crystal, symmetry, system, functional, remark, result, experiment
orthorhombic zinc tin nitride, No. 33, -, r²SCAN, -, lattice thermal conductivity in its best direction at 300 K by the Boltzmann equation in r2SCAN 45.56 W/(m K), -
Sr2GaTaO6 (strontium gallium tantalate), No. 87, neutral O vacancy defect, r2SCAN with the RPA's correction, -, energy of a vacancy of the most electronegative element with the RPA's correction 6.11 eV, -
Re-Ni compound Re3Ni4, No. 139, "(105) facet, without spin polarization", r²SCAN, -, work function 5.04 eV, -
manganese gallium oxide MnGa4O8, No. 12, -, "harmonic phonons in HSE06 (as a correction to r2SCAN's, with PBEsol+U's Born charges)", -, root-mean-square displacement of Ga along one axis at 298 K by HSE06 0.062 Å; mean frequency of Ga's vibrations by HSE06 247 cm⁻¹, -
MgNaBO3, No. 15, -, "AMSET without the carriers' screening of phonons (r2SCAN's bands fitted to HSE06's, with spin-orbit coupling)", -, mobility of holes at 900 K by AMSET 1 cm²/(V s); peak power factor with holes at 900 K by AMSET 2.5 μW/(cm K²); Seebeck coefficient with 10¹⁹ holes per cm³ at 900 K by AMSET 557 μV/K; peak figure of merit with holes at 900 K for an assumed lattice 0.21; mobility of holes at 900 K by AMSET along the second-best axis 1 cm²/(V s); rate at which polar phonons scatter holes in the pure crystal at 900 K 1430.9 per ps, -
Ca-Mg-Pd compound CaMg8Pd4, No. 139, -, "phonons alone in r2SCAN, at 300 K", -, "mean free path of electrons at 300 K in r2SCAN, with any correction for spin-orbit coupling 15.7 nm; phonon-limited resistivity at 300 K 8.71 μΩ cm", -
MgGeP2, I-42d, -, r2SCANh, without LO-TO splitting, highest zone-center phonon 395 cm⁻¹, -
Pt-Cu compound Pt2Cu3, No. 166, -, r²SCAN, -, volume 13.3 Å³ per atom, -
MgBe2Se3, Cmc21, temperature: 300, r²SCAN, -, lattice thermal conductivity in its best direction at 300 K by the Boltzmann equation in r2SCAN 20.88 W/(m K); mean lattice thermal conductivity with one isotope of each element at 300 K by the Boltzmann equation in r2SCAN 22.22 W/(m K); share of the heat-carrying phonons' scattering that is by four-phonon collisions at 300 K by the Boltzmann equation in r2SCAN 6.0 %; free path beyond which half of the heat is carried at 300 K by the Boltzmann equation in r2SCAN 178.0 nm; lattice thermal conductivity along a at 300 K by the Boltzmann equation in r2SCAN 18.39 W/(m K); lattice thermal conductivity along b at 300 K by the Boltzmann equation in r2SCAN 20.88 W/(m K), -
Li-In-Sn compound Li6In3Sn, No. 11, -, r²SCAN, -, formation energy -0.36 eV per atom, -
KGaPH, P3m1, -, HSE06, -, calculated band gap 2.71 eV, -
BaCoPO4F, No. 19, -, r2SCAN+U, -, bulk modulus 77 GPa, -
Mg2TiO4 (magnesium orthotitanate), No. 12, -, r²SCAN, -, density 3.29 g/cm³; energy above competing phases 129 meV/atom; cohesive energy 5.82 eV/atom, "Mg2TiO4 (Fd-3m): density 3.52 g/cm³ (single crystal, synthetic octahedral crystals, specific gravity)"
Bi2NiO6, P42/mnm, -, Boltzmann equation in the hybrid HSE06, without scattering by spins, ratio of the best direction's lattice thermal conductivity to the worst's at 300 K by the Boltzmann equation in HSE06 1.14; lattice thermal conductivity in its worst direction at 300 K by the Boltzmann equation in HSE06 12.12 W/(m K); mean lattice thermal conductivity in HSE06 at 300 K 12.68 W/(m K), -
Mn-Fe compound MnFe4, No. 69, (015) facet, r²SCAN, -, surface energy 2.06 J/m², -
Ca4FeAl5Si6O24(OH)2, Pm, -, r2SCAN+U, -, formation energy -3.11 eV per atom, -
neodymium terbium selenide Nd6TbSe8, No. 225, -, r²SCAN, 4f moments left out, magnetic moment 0.00 μB per atom, -
stannite-type copper zinc germanium sulfide, -, -, HSE06, -, calculated least direct gap 1.64 eV; calculated band gap with spin-orbit coupling 1.63 eV, "band gap 2.25 eV (stannite, 300 K, direct)"
lanthanum zinc oxide La3ZnO, No. 74, -, r²SCAN, -, "resistivity at 300 K of a square wire 8 nm wide in r2SCAN, with any correction for spin-orbit coupling 113.3 μΩ cm; Drude lifetime of the electrons at 300 K in r2SCAN, with any correction for spin-orbit coupling 5.9 fs; phonon-limited resistivity at 77 K by Ziman's formula in r2SCAN, with any correction for spin-orbit coupling 20.66 μΩ cm; plasma energy in r2SCAN, with any correction for spin-orbit coupling 2.93 eV; rise of the phonon-limited resistivity with temperature at 300 K in r2SCAN, with any correction for spin-orbit coupling 0.347 % per K; ratio of the highest to the lowest resistivity by direction in r2SCAN, with any correction for spin-orbit coupling 1.17", -
Cd2K2Ge2O7, No. 162, -, PBE0, -, volume 14.1 Å³ per atom, -
strontium scandium rhodium oxide Sr3ScRhO6, No. 167, -, HSE06, -, calculated band gap 4.23 eV, -
Ag2CdSnSeS3, Cm, -, r²SCAN, -, magnetic moment 0.00 μB per atom, -
B-Ta2O5, C2/c, -, "r2SCAN with independent particles and HSE06's gap, at 589 nm", -, "birefringence at 589 nm, if that lies below the direct gap 0.152; refractive index at 589 nm, if that lies below the direct gap 2.24", -
scandium indium telluride ScInTe3, No. 36, -, r²SCAN, -, magnetic moment 0.00 μB per atom, -